* InCdPSe (R3m): PET-OMAD-S (machine-learned potential) second-order elastic constant C44 19.85 GPa, ν_VRH 0.319, longitudinal wave velocity of the polycrystalline aggregate 4.109 km/s, polycrystalline shear wave velocity 2.117 km/s, ΘD (elastic) 236.2 K
* AuAgBa2Sb2 (Pc), +1% [100] uniaxial strain: HISS theoretical direct band gap 0.634 eV, strain energy 0.543 meV/atom, uniaxial normal stress (compression negative) 0.546 GPa
* ordered In0.5Al0.25Ga0.25S (P1): PBE0 theoretical direct band gap 2.385 eV
* K2BrClF2 (I4mm): TASK theoretical bandgap 3.3 eV
* AlYSc2O6 (R-3): DFT-r2SCAN (remark: without LO-TO splitting) maximum zone-center phonon frequency (no LO-TO splitting) 664 cm^-1
* Hf4CN3 (Pmmm): DFT-r2SCAN bulk modulus K 280 GPa
* CdNa2I4 (I-42m): DFT-PBEsol CBM effective mass 0.43 m_e
* L10 AuCu (P4/mmm), +2% uniaxial strain along [100], other dimensions held: EAM (force field) wavenumber of the lowest-lying optical phonon at the Brillouin zone centre (negative if imaginary) 140.0 cm^-1